Relaxed structures from a DFT study of C on O's site next to Y on Hf's site in HfO2 (Pca21)

They can include metastable forms and reference structures, such as a clean host or a free molecule. Learned potentials proposed many of the starting structures, and made any amorphous part.

A periodic cell (CHf47O95Y, charge -1), relaxed in DD-r2SCAN (21.2% exact exchange):
144
Lattice="-5.2256 -10.0338 5.043 -5.2256 5.0169 -10.086 5.2256 -5.0169 -10.086" pbc="T T T"
Y -0.053 -1.087 -17.506
O -1.387 -4.802 -16.397
O -1.519 0.223 -16.274
O -0.742 -2.142 -15.623
Hf -2.446 -6.161 -15.138
Hf 0.177 -3.821 -15.103
Hf -2.491 -1.196 -15.077
O -3.829 -5.171 -13.887
O -1.211 -4.783 -13.87
O -3.87 -0.188 -13.852
O -1.29 0.142 -13.768
O -4.467 -7.792 -13.413
O -1.901 -7.071 -13.306
O -4.537 -2.861 -13.307
O 0.691 -2.899 -13.256
O -1.962 -2.155 -13.209
Hf -2.689 -8.87 -12.767
Hf -5.392 -6.191 -12.644
Hf -0.151 -6.158 -12.611
Hf -2.779 -3.87 -12.589
Hf 2.46 -3.839 -12.581
Hf -0.167 -1.2 -12.565
Hf -2.802 1.155 -12.587
O -1.254 -9.798 -11.411
O 3.845 -4.833 -11.35
O -3.978 -5.299 -11.345
O 1.226 -5.213 -11.332
O -1.392 -4.844 -11.337
O -3.999 -0.209 -11.336
O -1.396 0.194 -11.304
C -3.832 -9.648 -11.183
O -0.72 -7.184 -10.794
O -5.916 -7.125 -10.822
O -3.311 -2.906 -10.76
O 1.919 -2.87 -10.762
O -5.909 -2.163 -10.782
O -3.303 2.162 -10.819
O -3.303 -8.22 -10.726
O -0.69 -2.172 -10.746
Hf -2.426 -11.096 -10.092
Hf 0.203 -8.878 -10.109
Hf -2.429 -6.251 -10.076
Hf -5.055 -3.872 -10.092
Hf 0.173 -3.871 -10.072
Hf -2.443 -1.187 -10.078
Hf -5.046 1.179 -10.068
Hf 2.818 -6.185 -10.042
Hf -5.286 -8.8 -9.932
O -1.254 -4.875 -8.856
O -1.22 -9.823 -8.838
O -3.841 -5.236 -8.838
O 1.371 -5.231 -8.811
O -6.459 -4.826 -8.841
O 3.963 -4.727 -8.832
O -3.822 -0.249 -8.818
O -6.436 0.179 -8.833
O -1.224 0.185 -8.808
O -3.866 -10.275 -8.702
O 0.678 -7.887 -8.269
O -7.107 -7.223 -8.336
O -1.935 -7.193 -8.269
O 3.299 -7.194 -8.294
O -4.55 -2.89 -8.256
O 0.679 -2.88 -8.256
O -1.914 -2.176 -8.263
O -7.133 -2.149 -8.261
O -4.48 2.094 -8.335
O -1.921 -12.186 -8.249
O -4.523 -7.854 -8.204
Hf -0.181 -11.2 -7.565
Hf 2.45 -8.849 -7.579
Hf -5.403 -6.161 -7.561
Hf -0.174 -6.2 -7.559
Hf -2.79 -3.861 -7.581
Hf 2.441 -3.864 -7.555
Hf -8.014 -3.836 -7.575
Hf -5.382 -1.16 -7.56
Hf -0.17 -1.173 -7.558
Hf -2.796 1.194 -7.58
Hf -2.809 -8.889 -7.543
O 1.211 -10.229 -6.312
O -1.4 -9.843 -6.308
O -9.228 -5.205 -6.335
O -4.003 -5.209 -6.31
O 1.174 -5.206 -6.294
O -6.616 -4.812 -6.33
O -1.41 -4.818 -6.318
O -3.993 -0.15 -6.297
O -1.399 0.217 -6.293
O -4.021 -10.235 -6.242
O -0.703 -12.186 -5.753
O 1.894 -7.879 -5.765
O -5.914 -7.173 -5.768
O -8.511 -2.846 -5.772
O -3.302 -2.843 -5.771
O -3.384 2.32 -5.836
O -3.305 -7.887 -5.718
O -0.704 -7.171 -5.743
O 1.893 -2.831 -5.748
O -5.908 -2.131 -5.737
O -0.7 -2.14 -5.746
Hf -7.656 -6.191 -5.073
Hf -5.028 -3.825 -5.061
Hf 0.171 -13.878 -5.043
Hf -2.451 -11.204 -5.028
Hf -5.068 -8.866 -5.022
Hf 0.166 -8.868 -5.049
Hf -2.443 -6.186 -5.042
Hf 0.16 -3.837 -5.044
Hf -2.439 -1.15 -5.047
O -8.981 -5.157 -3.864
O -3.836 -10.235 -3.761
O -1.225 -9.833 -3.797
O -3.814 -5.194 -3.792
O -6.392 -4.836 -3.841
O -1.222 -4.819 -3.791
O -3.815 -0.183 -3.779
O -1.215 0.204 -3.784
O -7.116 -7.158 -3.255
O -1.933 -12.168 -3.199
O -4.521 -7.883 -3.219
O -1.92 -7.163 -3.219
O -4.527 -2.851 -3.233
O 0.701 -2.854 -3.228
O -1.911 -2.154 -3.247
Hf -2.781 -8.861 -2.521
Hf -5.367 -6.174 -2.527
Hf -0.173 -6.183 -2.515
Hf -2.764 -3.841 -2.521
Hf -0.169 -1.162 -2.527
O -4.012 -10.213 -1.265
O -1.38 -9.814 -1.275
O -3.946 -5.231 -1.272
O -1.382 -4.824 -1.269
O -3.301 -7.882 -0.695
O -5.927 -7.157 -0.718
O -3.313 -2.847 -0.717
O -0.695 -2.165 -0.728
Hf -2.458 -11.177 -0.022
Hf -5.068 -8.844 -0.006
Hf -2.425 -6.186 0
O -3.832 -10.225 1.246
O -3.829 -5.209 1.247
O -4.532 -7.869 1.81

A periodic cell (CHf47O95Y, charge +1), relaxed in r2SCAN:
144
Lattice="-5.2462 -10.0603 5.0588 -5.2462 5.0301 -10.1176 5.2462 -5.0301 -10.1176" pbc="T T T"
Y -0.102 -1.164 -17.72
O -1.354 -4.875 -16.466
O -1.371 0.304 -16.449
O -2.854 -2.818 -15.744
Hf -2.418 -6.223 -15.171
Hf -2.551 -0.77 -15.202
Hf 0.224 -4.006 -15.12
C -1.494 -2.585 -15.118
O -3.825 -5.245 -13.897
O -1.198 -4.934 -13.854
O -1.229 0.241 -13.894
O -3.899 -0.13 -13.839
O -1.865 -2.284 -13.675
O -1.916 -7.233 -13.355
O -4.499 -2.86 -13.354
O 0.709 -2.862 -13.369
O -4.561 -7.903 -13.331
Hf -0.125 -1.143 -12.662
Hf -2.775 -8.895 -12.626
Hf -0.158 -6.26 -12.597
Hf -5.413 -6.219 -12.623
Hf -2.795 -3.928 -12.631
Hf 2.459 -3.851 -12.63
Hf -2.808 1.239 -12.589
O -1.381 -9.857 -11.364
O -4.023 -5.215 -11.382
O 1.213 -5.211 -11.374
O -1.413 -4.86 -11.359
O 3.844 -4.832 -11.399
O -4.027 -0.194 -11.367
O -1.405 0.175 -11.399
O -3.962 -10.192 -11.301
O -0.739 -2.209 -10.951
O -3.323 -2.857 -10.878
O -3.317 -7.85 -10.821
O -5.929 -7.15 -10.788
O -0.691 -7.201 -10.775
O 1.922 -2.858 -10.818
O -5.947 -2.171 -10.82
O -3.32 2.175 -10.809
Hf -2.459 -11.227 -10.113
Hf 0.183 -8.904 -10.093
Hf -5.039 -8.84 -10.103
Hf -2.45 -6.195 -10.087
Hf 2.795 -6.199 -10.103
Hf -5.083 -3.863 -10.116
Hf 0.154 -3.859 -10.13
Hf -2.458 -1.18 -10.131
Hf -5.084 1.164 -10.119
O -3.843 -5.229 -8.852
O 1.371 -5.236 -8.855
O -6.471 -4.826 -8.856
O 3.946 -4.748 -8.909
O -3.843 -0.27 -8.861
O -6.48 0.169 -8.87
O -1.224 0.195 -8.874
O -3.844 -10.251 -8.82
O -1.223 -9.866 -8.836
O -1.222 -4.821 -8.843
O -1.924 -12.218 -8.283
O -4.533 -7.887 -8.272
O -7.177 -7.165 -8.277
O -1.918 -7.187 -8.263
O 3.28 -7.225 -8.317
O -4.538 -2.897 -8.296
O 0.706 -2.832 -8.338
O -7.163 -2.175 -8.304
O -1.904 -2.181 -8.328
O -4.543 2.023 -8.338
O 0.716 -7.926 -8.222
Hf -0.162 -11.222 -7.565
Hf -2.779 -8.885 -7.569
Hf 2.513 -8.932 -7.635
Hf -5.415 -6.184 -7.591
Hf -0.167 -6.206 -7.604
Hf -8.048 -3.855 -7.591
Hf -2.785 -3.864 -7.584
Hf 2.443 -3.823 -7.647
Hf -5.401 -1.198 -7.606
Hf -0.174 -1.147 -7.609
Hf -2.819 1.152 -7.615
O 1.169 -5.152 -6.356
O -4.035 -10.259 -6.317
O 1.236 -10.146 -6.301
O -1.407 -9.861 -6.303
O -9.271 -5.216 -6.324
O -4.02 -5.244 -6.32
O -1.408 -4.854 -6.313
O -6.645 -4.821 -6.321
O -3.974 -0.265 -6.333
O -1.407 0.211 -6.326
O -5.939 -7.196 -5.775
O -3.299 -2.895 -5.756
O -8.582 -2.826 -5.794
O -5.924 -2.18 -5.762
O -0.701 -2.149 -5.8
O -3.512 2.242 -5.834
O -0.69 -12.201 -5.746
O -3.284 -7.91 -5.742
O -0.572 -7.19 -5.736
O 1.934 -2.89 -5.727
Hf 0.168 -13.912 -5.052
Hf -2.456 -11.23 -5.053
Hf -5.073 -8.874 -5.058
Hf -7.682 -6.182 -5.056
Hf -5.06 -3.877 -5.057
Hf -2.439 -1.187 -5.067
Hf 0.151 -8.912 -4.99
Hf -2.435 -6.203 -5.047
Hf 0.116 -3.805 -5.035
O -3.838 -10.241 -3.798
O -1.196 -9.86 -3.791
O -9.029 -5.158 -3.83
O -3.82 -5.248 -3.79
O -6.432 -4.857 -3.786
O -1.223 -4.841 -3.785
O -3.829 -0.231 -3.768
O -1.232 0.198 -3.802
O -1.912 -2.182 -3.253
O -1.941 -12.17 -3.205
O -4.555 -7.901 -3.237
O -7.188 -7.194 -3.232
O -1.899 -7.216 -3.242
O -4.543 -2.893 -3.232
O 0.69 -2.827 -3.228
Hf -2.801 -8.888 -2.522
Hf -5.42 -6.212 -2.518
Hf -0.173 -6.206 -2.512
Hf -2.793 -3.865 -2.523
Hf -0.181 -1.146 -2.519
O -4.031 -10.267 -1.267
O -1.41 -9.853 -1.265
O -4.032 -5.239 -1.253
O -1.416 -4.854 -1.268
O -3.345 -7.899 -0.722
O -6.001 -7.216 -0.709
O -3.335 -2.866 -0.709
O -0.7 -2.157 -0.7
Hf -2.462 -11.225 0.004
Hf -5.088 -8.894 -0.001
Hf -2.46 -6.22 -0.008
O -3.851 -10.241 1.26
O -3.842 -5.25 1.272
O -4.558 -7.887 1.819

A periodic cell (CHf47O95Y, net moment 1 μB), relaxed in r2SCAN:
144
Lattice="-5.2462 -10.0603 5.0588 -5.2462 5.0301 -10.1176 5.2462 -5.0301 -10.1176" pbc="T T T"
Y -0.124 -1.226 -17.561
O -1.403 -4.845 -16.453
C -1.419 0.306 -15.894
O -0.821 -2.223 -15.647
Hf -2.458 -6.205 -15.183
Hf 0.167 -3.888 -15.165
Hf -2.66 -1.359 -15.076
O -1.369 0.335 -14.437
O -3.856 -5.218 -13.914
O -1.245 -4.802 -13.898
O -3.901 -0.159 -13.877
O -1.898 -7.169 -13.371
O -4.484 -2.802 -13.449
O -4.54 -7.89 -13.304
O 0.697 -2.928 -13.3
O -1.947 -2.06 -13.202
Hf -2.734 -8.885 -12.676
Hf -2.87 1.241 -12.655
Hf -5.412 -6.193 -12.624
Hf -0.158 -6.192 -12.64
Hf -2.801 -3.855 -12.634
Hf 2.47 -3.89 -12.619
Hf -0.102 -1.236 -12.624
O -1.363 0.218 -11.588
O -1.338 -9.837 -11.387
O -4.008 -5.168 -11.394
O 1.236 -5.226 -11.365
O -1.371 -4.782 -11.375
O -4.022 -0.19 -11.384
O -3.858 -10.152 -11.32
O 3.85 -4.842 -11.333
O -3.219 -7.772 -10.89
O -0.659 -7.147 -10.807
O -3.318 -2.861 -10.804
O 1.939 -2.879 -10.798
O -5.936 -2.164 -10.828
O -0.638 -2.127 -10.787
O -3.322 2.164 -10.849
O -5.868 -7.065 -10.742
Hf -2.443 -1.154 -10.186
Hf -2.435 -11.22 -10.126
Hf 0.171 -8.884 -10.129
Hf -4.847 -8.726 -10.13
Hf 2.801 -6.224 -10.056
Hf -2.405 -6.121 -10.106
Hf -5.087 -3.855 -10.1
Hf 0.203 -3.865 -10.092
Hf -5.085 1.158 -10.112
O -3.842 -5.224 -8.852
O -3.833 -0.276 -8.875
O -6.473 0.153 -8.873
O -1.238 0.208 -8.934
O -3.882 -10.259 -8.82
O -1.243 -9.87 -8.847
O 1.377 -5.248 -8.821
O -6.479 -4.817 -8.838
O -1.211 -4.816 -8.832
O 3.96 -4.777 -8.746
O -4.517 2.048 -8.353
O -1.956 -12.234 -8.282
O 0.66 -7.933 -8.294
O 3.269 -7.272 -8.329
O -7.178 -7.171 -8.275
O -1.943 -7.191 -8.298
O -4.565 -2.894 -8.266
O 0.726 -2.876 -8.259
O -7.186 -2.172 -8.291
O -1.917 -2.161 -8.324
O -4.545 -7.904 -8.217
Hf -0.191 -11.263 -7.586
Hf -2.775 -8.898 -7.556
Hf 2.435 -8.943 -7.631
Hf -5.426 -6.18 -7.577
Hf -0.184 -6.229 -7.586
Hf -8.058 -3.855 -7.569
Hf -2.793 -3.84 -7.585
Hf -5.415 -1.181 -7.596
Hf -0.183 -1.164 -7.618
Hf -2.81 1.154 -7.625
Hf 2.437 -3.877 -7.515
O -4.002 -10.279 -6.303
O 1.204 -10.323 -6.334
O -1.407 -9.894 -6.306
O -9.284 -5.23 -6.312
O -4.032 -5.227 -6.318
O 1.149 -5.244 -6.294
O -6.654 -4.829 -6.314
O -1.429 -4.843 -6.317
O -4.011 -0.205 -6.334
O -1.395 0.204 -6.344
O 1.86 -8 -5.839
O -5.938 -7.183 -5.754
O -0.715 -7.22 -5.767
O -3.318 -2.865 -5.761
O -5.943 -2.16 -5.764
O -0.712 -2.16 -5.797
O -3.395 2.217 -5.816
O -0.701 -12.24 -5.729
O -3.304 -7.914 -5.743
O -8.576 -2.879 -5.74
O 1.917 -2.858 -5.715
Hf -5.064 -8.88 -5.089
Hf 0.14 -8.945 -5.082
Hf -7.702 -6.195 -5.052
Hf -2.457 -6.2 -5.054
Hf -5.072 -3.852 -5.059
Hf 0.135 -3.85 -5.062
Hf -2.45 -1.169 -5.069
Hf 0.161 -13.94 -4.99
Hf -2.448 -11.261 -5.014
O -3.859 -10.262 -3.79
O -1.227 -9.863 -3.775
O -9.025 -5.167 -3.814
O -3.838 -5.225 -3.792
O -6.436 -4.84 -3.795
O -1.236 -4.832 -3.796
O -3.845 -0.211 -3.792
O -1.232 0.203 -3.788
O -4.552 -7.905 -3.251
O -1.935 -12.204 -3.152
O -7.176 -7.186 -3.228
O -1.918 -7.2 -3.227
O -4.553 -2.866 -3.229
O 0.653 -2.838 -3.238
O -1.934 -2.155 -3.246
Hf -2.805 -8.895 -2.531
Hf -5.403 -6.206 -2.532
Hf -0.187 -6.192 -2.529
Hf -2.797 -3.85 -2.526
Hf -0.189 -1.151 -2.507
O -4.03 -10.265 -1.269
O -1.407 -9.824 -1.257
O -4.01 -5.238 -1.271
O -1.409 -4.843 -1.276
O -3.338 -7.904 -0.713
O -5.958 -7.196 -0.701
O -3.324 -2.871 -0.707
O -0.702 -2.173 -0.706
Hf -2.447 -11.209 0.006
Hf -5.077 -8.899 -0.006
Hf -2.458 -6.213 -0.013
O -3.871 -5.259 1.242
O -3.85 -10.252 1.267
O -4.567 -7.912 1.826

A periodic cell (CHf47O95Y, charge -1), relaxed in r2SCAN:
144
Lattice="-5.2462 -10.0603 5.0588 -5.2462 5.0301 -10.1176 5.2462 -5.0301 -10.1176" pbc="T T T"
Y -0.054 -1.09 -17.561
O -1.397 -4.811 -16.446
O -1.527 0.224 -16.324
O -0.743 -2.148 -15.67
Hf -2.455 -6.177 -15.188
Hf 0.178 -3.833 -15.151
Hf -2.501 -1.201 -15.125
O -3.84 -5.186 -13.93
O -1.211 -4.793 -13.912
O -3.881 -0.19 -13.894
O -1.291 0.143 -13.809
O -4.488 -7.814 -13.452
O -1.911 -7.091 -13.348
O -4.557 -2.868 -13.348
O 0.693 -2.906 -13.297
O -1.971 -2.161 -13.249
Hf -2.699 -8.895 -12.808
Hf -5.413 -6.208 -12.686
Hf -0.153 -6.174 -12.653
Hf -2.79 -3.88 -12.63
Hf 2.469 -3.849 -12.623
Hf -0.168 -1.204 -12.607
Hf -2.814 1.159 -12.628
O -1.261 -9.821 -11.446
O -3.998 -5.314 -11.379
O 1.227 -5.229 -11.366
O -1.401 -4.855 -11.37
O 3.856 -4.845 -11.384
O -4.019 -0.211 -11.37
O -1.406 0.197 -11.338
C -3.848 -9.674 -11.216
O -5.94 -7.145 -10.857
O -3.314 2.168 -10.852
O -3.316 -8.23 -10.758
O -0.72 -7.204 -10.827
O -3.323 -2.913 -10.793
O 1.928 -2.877 -10.795
O -5.93 -2.169 -10.815
O -0.69 -2.178 -10.78
Hf -2.433 -11.124 -10.128
Hf 0.207 -8.902 -10.143
Hf -2.437 -6.27 -10.109
Hf 2.83 -6.202 -10.076
Hf -5.073 -3.883 -10.127
Hf 0.175 -3.882 -10.106
Hf -2.452 -1.191 -10.113
Hf -5.065 1.182 -10.102
Hf -5.308 -8.82 -9.963
O -1.221 -9.848 -8.864
O -3.853 -5.253 -8.863
O -1.255 -4.887 -8.883
O -6.481 -4.836 -8.867
O 3.982 -4.737 -8.857
O -6.457 0.18 -8.86
O 1.381 -5.247 -8.837
O -3.832 -0.254 -8.844
O -1.225 0.187 -8.833
O -3.876 -10.306 -8.729
O -7.138 -7.24 -8.36
O -4.5 2.098 -8.36
O -1.931 -12.219 -8.274
O 0.679 -7.907 -8.294
O -1.944 -7.212 -8.292
O 3.311 -7.213 -8.32
O -4.569 -2.897 -8.281
O 0.68 -2.887 -8.282
O -7.163 -2.155 -8.286
O -1.922 -2.183 -8.288
O -4.545 -7.875 -8.226
Hf -0.182 -11.23 -7.592
Hf -2.821 -8.913 -7.568
Hf 2.459 -8.872 -7.606
Hf -5.426 -6.176 -7.586
Hf -0.175 -6.217 -7.585
Hf -2.802 -3.871 -7.607
Hf 2.45 -3.874 -7.582
Hf -8.047 -3.845 -7.602
Hf -5.403 -1.164 -7.586
Hf -0.172 -1.177 -7.583
Hf -2.808 1.197 -7.608
O -9.27 -5.22 -6.352
O -4.042 -10.263 -6.26
O 1.211 -10.258 -6.331
O -1.41 -9.868 -6.326
O -4.023 -5.224 -6.327
O 1.175 -5.221 -6.312
O -6.646 -4.823 -6.348
O -1.419 -4.828 -6.336
O -4.013 -0.152 -6.315
O -1.409 0.22 -6.31
O -3.396 2.329 -5.855
O -0.704 -12.22 -5.771
O 1.904 -7.899 -5.784
O -5.935 -7.191 -5.785
O -0.705 -7.19 -5.761
O -8.544 -2.853 -5.79
O -3.313 -2.849 -5.789
O 1.902 -2.837 -5.765
O -5.929 -2.137 -5.755
O -0.701 -2.146 -5.764
O -3.317 -7.908 -5.735
Hf 0.171 -13.915 -5.061
Hf 0.168 -8.892 -5.068
Hf -7.685 -6.207 -5.092
Hf -2.451 -6.203 -5.061
Hf -5.047 -3.833 -5.079
Hf 0.162 -3.847 -5.063
Hf -2.447 -1.153 -5.065
Hf -2.46 -11.234 -5.046
Hf -5.087 -8.889 -5.04
O -9.013 -5.174 -3.874
O -6.413 -4.848 -3.852
O -3.847 -10.265 -3.771
O -1.226 -9.858 -3.807
O -3.825 -5.209 -3.802
O -1.223 -4.83 -3.801
O -3.825 -0.185 -3.79
O -1.215 0.207 -3.793
O -7.146 -7.177 -3.265
O -1.921 -2.16 -3.256
O -1.942 -12.2 -3.208
O -4.541 -7.904 -3.228
O -1.929 -7.183 -3.228
O -4.546 -2.858 -3.243
O 0.702 -2.862 -3.237
Hf -2.793 -8.884 -2.532
Hf -5.389 -6.19 -2.538
Hf -0.174 -6.2 -2.525
Hf -2.775 -3.852 -2.531
Hf -0.17 -1.165 -2.537
O -4.033 -10.241 -1.267
O -1.39 -9.837 -1.278
O -3.965 -5.248 -1.274
O -1.392 -4.835 -1.271
O -3.313 -7.903 -0.697
O -5.948 -7.177 -0.722
O -3.323 -2.855 -0.718
O -0.695 -2.171 -0.728
Hf -2.468 -11.205 -0.025
Hf -5.088 -8.867 -0.009
Hf -2.433 -6.203 -0.003
O -3.844 -10.254 1.252
O -3.839 -5.224 1.252
O -4.552 -7.888 1.815
